Calculated properties

At the r2SCAN+rVV10 level, yttrium aluminum silicide (Y2Al3Si2) [C2/m, no. 12] shows a density of states within about 0.2 eV of the Fermi level of 0.279 states/eV per atom.
At the HSE06 level, Hf2Zr2Al3 [P6/mmm] (+2% biaxial strain in the (0001) plane, other dimensions held) shows a density of states within about 0.2 eV of the Fermi level of 0.286 states/eV per atom, an energy relative to the unstrained cell of 14.06 meV/atom and a mean in-plane stress, positive in tension of 5.447 GPa.
At the PBEsol level, barium ruthenium lead sulfide (Ba2RuPbS6) [P4/mmm, no. 123] (pressurized to 4 GPa) shows a density of states within about 0.2 eV of the Fermi level of 0.545 states/eV per atom and a largest spin moment on one atom of 1.680 μB.
According to PBEsol+SOC, intermetallic MoZn4Cd2 [I4/mmm, no. 139] (remark: doubtful: the average over energy may be far from the value at the Fermi level itself, and can even change the other way) has a density of states within about 0.2 eV of the Fermi level of 0.723 states/eV per atom.
According to rVV10, SnPbAs2 [R3m] has a density of states within about 0.2 eV of the Fermi level of 0.551 states/eV per atom and a mean Fermi velocity of 6.752 10⁵ m/s.
At the revTPSS level, tantalum chromium tungsten carbide (TaCrW2C3) [R3m, no. 160] (pressurized to 12 GPa) shows a density of states within about 0.2 eV of the Fermi level of 0.520 states/eV per atom.
According to rSCAN, L12 TiAl3 [Pm-3m, no. 221] (biaxially strained by +0.75% in the (001) plane) has a density of states within about 0.2 eV of the Fermi level of 0.556 states/eV per atom, a mean Fermi velocity of 5.364 10⁵ m/s, an energy relative to the unstrained cell of 1.135 meV/atom and a mean in-plane stress, positive in tension of 1.734 GPa.
According to r2SCAN, Cu3CS4 [I-42m, no. 121] (-1% axial strain in the [001] direction) (remark: doubtful: the average over energy may be far from the value at the Fermi level itself, and can even change the other way) has a density of states within about 0.2 eV of the Fermi level of 0.626 states/eV per atom.
At the MS-B86bl level, yttrium nickel aluminum germanide (Y2NiAl4Ge2) [I4/mmm, no. 139] (biaxially strained by -3.6% in the (110) plane) shows a density of states within about 0.2 eV of the Fermi level of 0.344 states/eV per atom.
At the r2SCAN level, ordered Hf3Ge0.5Si0.5 [Pm-3, no. 200] shows a density of states within about 0.2 eV of the Fermi level of 1.078 states/eV per atom, a shear modulus (Hill average) of 54.87 GPa, a Young's modulus (Hill average) of 143.1 GPa, an elastic constant C11 of 240.5 GPa, an elastic constant C12 of 62.23 GPa and an elastic constant C44 of 39.22 GPa.
According to AM05+SOC, L21 TiCo2Ga has a density of states within about 0.2 eV of the Fermi level of 0.569 states/eV per atom, a largest spin moment on one atom of 0.546 μB and a largest orbital moment on one atom, in size of 0.015 μB.
According to revTPSS, MgTaCo4Ga2 [P4/mmm] (+2.25% uniaxial strain along [110]) has a density of states within about 0.2 eV of the Fermi level of 0.492 states/eV per atom, a spin polarisation near the Fermi level of 63.16 % and a largest spin moment on one atom of 0.383 μB.
According to r2SCAN, intermetallic FeCoCd [P63/mmc, no. 194] has a density of states within about 0.2 eV of the Fermi level of 0.839 states/eV per atom, a spin polarisation near the Fermi level of -58.87 % and a largest spin moment on one atom of 3.048 μB.
At the rev-vdW-DF2 level, A7 P [R-3m] (+1% uniaxial strain along [1-100], other dimensions held) shows a density of states within about 0.2 eV of the Fermi level of 0.132 states/eV per atom, an energy relative to the unstrained cell of 0.800 meV/atom and a uniaxial stress, positive in tension of 1.655 GPa.
At the BEEF-vdW level, intermetallic MnFe2Pb3 [Cmmm, no. 65] shows a density of states within about 0.2 eV of the Fermi level of 0.767 states/eV per atom, a spin polarisation near the Fermi level of -28.31 % and a largest spin moment on one atom of 3.316 μB.
According to WC, AuSbTe2 [Amm2] has a density of states within about 0.2 eV of the Fermi level of 0.416 states/eV per atom and a mean Fermi velocity of 8.541 10⁵ m/s.